Computed values

Compound	Symmetry	System	Functional	Remark	Result
GdNi4As2	P42/mnm	-	DFT-PBEsol	-	c13 129.5 GPa; c33 267.0 GPa; c44 87.33 GPa; largest local spin magnetic moment μ_spin 6.947 μB; Poisson's ratio from the Hill-averaged bulk and shear moduli 0.306; longitudinal wave velocity of the polycrystalline aggregate 5.284 km s⁻¹
Mg3La4Sc	P4/mmm	(110)-oriented surface, 13.7 Å film	DFT-HSE06	doubtful: it includes the strain energy of another functional's geometry	surface energy σ 0.9 J m⁻²
YbZnPb	P63mc	-	MACE-MPA-0 (machine-learned potential)	-	ΔEf -0.4 eV atom⁻¹
Bi3Te2Se2	C2/m	(110) surface, 12.5 Å film	DFT-HSE06	-	density of states within about 0.2 eV of the Fermi energy 0.273 states/eV per atom
Nb5S2	P-1	neutral vacant niobium site (4-fold site), 28-atom cell	DFT-PBEsol	-	density of states within about 0.4 eV of the Fermi energy 0.729 states/eV per atom
BeSn2ZnTe4	P-1	-	DFT-PBEsol	-	cell volume per atom 25 Å³/atom
Pt2Te3	C2/m	-	DFT-r2SCAN	-	density of states within about 0.4 eV of the Fermi energy 0.280 states/eV per atom
Ag2CuSbS4	I-42m	Se substituting for S, 1 in 16	DFT-PBEsol	-	energy of substitution 0.2 eV